Simulation summary

tetragonal Si<sub>2</sub>C (I-4m2, tetragonal), (100) surface, 6.5 Å film by r²SCAN => N(E) within ~0.2 eV of E<sub>F</sub> 0.127 states/eV per atom
tetragonal Nb<sub>2</sub>Rh (I4/mcm, tetragonal), (101) surface, 4.0 Å film by PBEsol => N(E) within ~0.2 eV of E<sub>F</sub> 1.192 states/eV per atom